DFT results

When Ta on Ga's site in wurtzite GaN in P63mc (charge +2, no free-carrier scattering, averaged over directions) is calculated with PBEsol (partly with r2SCAN force constants) + T-matrix and Boltzmann transport (remark: the same calculation in r2SCAN missed its lab check on dopants that give free carriers; the defect's scattering is probably a little low; from a small supercell, whose images affect the defect strongly), the lattice thermal conductivity κL (300 K, 1e17 defects/cm³) is 224 W/mK, the κ_lat(300 K) at a defect concentration of 1×10¹⁸ cm⁻³ is 219 W/mK, the 300 K lattice thermal conductivity at a defect density of 1E19 cm-3 is 185 W/mK, the 300 K lattice thermal conductivity at a defect density of 1E20 cm-3 is 95.4 W/mK and the kL (300 K, defect conc. 1e21 cm⁻³) is 32.2 W/mK.
We ran HSE06 (partly with r2SCAN force constants) + T-matrix and Boltzmann transport on Mg(Si) in 4H-SiC in P6₃mc (4H polytype, quasi-cubic (k) Si site, charge -2, no free-carrier scattering, 1e20 defects/cm³, averaged over directions) (remark: the same calculation in r2SCAN missed its lab check on dopants that give free carriers; the defect's scattering is probably a little low) and found that its LTC at 300 K with a 20 nm boundary MFP is 27.6 W/mK, its LTC at 300 K with a 100 nm boundary MFP is 66.6 W/mK and its LTC at 300 K with a 1000 nm boundary MFP is 152 W/mK.
We ran HSE06 (partly with r2SCAN force constants) + T-matrix and Boltzmann transport on B on Sn's site in rutile SnO2 in P42/mnm (charge -1, B relaxed off the site, like an interstitial beside a vacancy, no free-carrier scattering, 1e20 defects/cm³, averaged over directions) (remark: the same calculation in r2SCAN missed its lab check on dopants that give free carriers) and found that its κL (300 K, defect mass perturbation only) is 40.6 W/mK.
We ran HSE06 (partly with r2SCAN force constants) + T-matrix and Boltzmann transport on Mg(Si) in beta-Si₃N₄ in P6₃/m (charge -2, no free-carrier scattering, averaged over directions) (remark: the same calculation in r2SCAN missed its lab check on dopants that give free carriers; the defect's scattering is probably a little low; this method makes the pure crystal's conductivity far too high) and found that its lattice thermal conductivity κL (300 K, 1e17 defects/cm³) is 204 W/mK, its κ_lat(300 K) at a defect concentration of 1×10¹⁸ cm⁻³ is 201 W/mK, its 300 K lattice thermal conductivity at a defect density of 1E19 cm-3 is 178 W/mK, its 300 K lattice thermal conductivity at a defect density of 1E20 cm-3 is 106 W/mK and its kL (300 K, defect conc. 1e21 cm⁻³) is 43.9 W/mK.
We ran PBEsol (partly with r2SCAN force constants) + T-matrix and Boltzmann transport on Sn(Al) in α-Al₂O₃ in R3̄c (charge -1, no free-carrier scattering, 1e20 defects/cm³) (remark: the same calculation in r2SCAN missed its lab check on dopants that give free carriers; the defect's scattering is probably a little low; may not be converged in the phonon mesh) and found that its phonon thermal conductivity normal to the c-axis at 300 K is 24.7 W/mK and its κL ∥ c at 300 K is 25.0 W/mK.
We ran r2SCAN + T-matrix and Boltzmann transport on Bi on the Al site in wurtzite AlN in P6_3mc (q = +2, without phonon-carrier scattering, orientational average) (remark: this method missed its lab check on dopants that give free carriers; the defect's scattering is probably a little low) and found that its lattice thermal conductivity κL (300 K, 1e17 defects/cm³) is 340 W/mK, its κ_lat(300 K) at a defect concentration of 1×10¹⁸ cm⁻³ is 315 W/mK, its 300 K lattice thermal conductivity at a defect density of 1E19 cm-3 is 240 W/mK, its 300 K lattice thermal conductivity at a defect density of 1E20 cm-3 is 106 W/mK and its kL (300 K, defect conc. 1e21 cm⁻³) is 25.3 W/mK.
When Mo on Ga's site in zinc-blende GaP in F-43m (charge +1, 2 unpaired electrons, no free-carrier scattering) is calculated with r2SCAN + T-matrix and Boltzmann transport (remark: this method missed its lab check on dopants that give free carriers; the defect's scattering is probably a little low; leaves out scattering by the defect's spin or reorientation), the lattice thermal conductivity κL (300 K, 1e17 defects/cm³) is 104 W/mK, the κ_lat(300 K) at a defect concentration of 1×10¹⁸ cm⁻³ is 103 W/mK, the 300 K lattice thermal conductivity at a defect density of 1E19 cm-3 is 96.4 W/mK, the 300 K lattice thermal conductivity at a defect density of 1E20 cm-3 is 64.7 W/mK and the kL (300 K, defect conc. 1e21 cm⁻³) is 27.1 W/mK.
We ran HSE06 (partly with r2SCAN force constants) + T-matrix and Boltzmann transport on Asᵢ in diamond cubic Si (charge +1, no free-carrier scattering) (remark: the same calculation in r2SCAN missed its lab check on dopants that give free carriers; from a small supercell, whose images affect the defect strongly) and found that its lattice thermal conductivity κL (300 K, 1e17 defects/cm³) is 173 W/mK, its κ_lat(300 K) at a defect concentration of 1×10¹⁸ cm⁻³ is 165 W/mK, its 300 K lattice thermal conductivity at a defect density of 1E19 cm-3 is 127 W/mK and its 300 K lattice thermal conductivity at a defect density of 1E20 cm-3 is 63.4 W/mK.
We ran HSE06 (partly with r2SCAN force constants) + T-matrix and Boltzmann transport on B(In) in ZnInGaO₄ in R3m (ordered model, neutral, B relaxed off the site, like an interstitial beside a vacancy, 1e20 defects/cm³, averaged over directions) (remark: the same calculation in r2SCAN missed its lab check; the real, disordered material conducts heat much less well) and found that its κL (300 K, defect mass perturbation only) is 23.5 W/mK and its LTC at 300 K with the defect modelled solely by changes in interatomic force constants is 16.3 W/mK.
When Se(P) in zinc-blende InP (charge +1, no free-carrier scattering, 1e20 defects/cm³) is calculated with r2SCAN + T-matrix and Boltzmann transport (remark: this method missed its lab check on dopants that give free carriers; the defect's scattering is probably a little low), the LTC at 300 K with the defect modelled solely by changes in interatomic force constants is 41.4 W/mK.
When W(B) in BN in F4̄3m (neutral, 1 unpaired electron) is calculated with HSE06 (partly with r2SCAN force constants) + T-matrix and Boltzmann transport (remark: the same calculation in r2SCAN missed its lab check; leaves out scattering by the defect's spin or reorientation; from a small supercell, whose images affect the defect strongly; the force constants are rough), the lattice thermal conductivity κL (300 K, 1e17 defects/cm³) is 883 W/mK, the κ_lat(300 K) at a defect concentration of 1×10¹⁸ cm⁻³ is 839 W/mK, the 300 K lattice thermal conductivity at a defect density of 1E19 cm-3 is 659 W/mK, the 300 K lattice thermal conductivity at a defect density of 1E20 cm-3 is 273 W/mK and the kL (300 K, defect conc. 1e21 cm⁻³) is 53.3 W/mK.
When Cu on B's site in cubic BAs in F-43m (charge -2, no free-carrier scattering, 1e20 defects/cm³) is calculated with HSE06 (partly with r2SCAN force constants) + T-matrix and Boltzmann transport (remark: the same calculation in r2SCAN missed its lab check on dopants that give free carriers), the LTC at 300 K with a 20 nm boundary MFP is 18.3 W/mK, the LTC at 300 K with a 100 nm boundary MFP is 46.4 W/mK and the LTC at 300 K with a 1000 nm boundary MFP is 86.9 W/mK.
We ran HSE06 (partly with r2SCAN force constants) + T-matrix and Boltzmann transport on Niᵢ in C in Fd3̄m (neutral) (remark: the same calculation in r2SCAN missed its lab check; from a small supercell, whose images affect the defect strongly; rough, as an atom is too loosely held to be harmonic) and found that its lattice thermal conductivity κL (300 K, 1e17 defects/cm³) is 2580 W/mK, its κ_lat(300 K) at a defect concentration of 1×10¹⁸ cm⁻³ is 2370 W/mK, its 300 K lattice thermal conductivity at a defect density of 1E19 cm-3 is 1500 W/mK and its 300 K lattice thermal conductivity at a defect density of 1E20 cm-3 is 423 W/mK.
We ran r2SCAN + T-matrix and Boltzmann transport on Si(Sb) in zinc-blende GaSb (charge -1, no free-carrier scattering) (remark: this method missed its lab check on dopants that give free carriers; the defect's scattering is probably a little low) and found that its lattice thermal conductivity κL (300 K, 1e17 defects/cm³) is 36.2 W/mK, its κ_lat(300 K) at a defect concentration of 1×10¹⁸ cm⁻³ is 36.1 W/mK, its 300 K lattice thermal conductivity at a defect density of 1E19 cm-3 is 34.7 W/mK, its 300 K lattice thermal conductivity at a defect density of 1E20 cm-3 is 26.5 W/mK and its kL (300 K, defect conc. 1e21 cm⁻³) is 11.5 W/mK.
We ran r2SCAN + T-matrix and Boltzmann transport on F(O) in B1 MgO (charge +1, no free-carrier scattering) (remark: this method missed its lab check on dopants that give free carriers; the defect's scattering is probably a little low) and found that its lattice thermal conductivity κL (300 K, 1e17 defects/cm³) is 53.8 W/mK, its κ_lat(300 K) at a defect concentration of 1×10¹⁸ cm⁻³ is 53.7 W/mK, its 300 K lattice thermal conductivity at a defect density of 1E19 cm-3 is 53.2 W/mK, its 300 K lattice thermal conductivity at a defect density of 1E20 cm-3 is 49.2 W/mK and its kL (300 K, defect conc. 1e21 cm⁻³) is 34.9 W/mK.
When Hᵢ in cubic GaAs (charge +1, no free-carrier scattering) is calculated with HSE06 (partly with r2SCAN force constants) + T-matrix and Boltzmann transport (remark: the same calculation in r2SCAN missed its lab check on dopants that give free carriers; the defect's scattering is probably a little low; from a small supercell, whose images affect the defect strongly; rough, as an atom is too loosely held to be harmonic), the lattice thermal conductivity κL (300 K, 1e17 defects/cm³) is 46.1 W/mK, the κ_lat(300 K) at a defect concentration of 1×10¹⁸ cm⁻³ is 45.6 W/mK, the 300 K lattice thermal conductivity at a defect density of 1E19 cm-3 is 41.5 W/mK, the 300 K lattice thermal conductivity at a defect density of 1E20 cm-3 is 28.1 W/mK and the kL (300 K, defect conc. 1e21 cm⁻³) is 11.9 W/mK.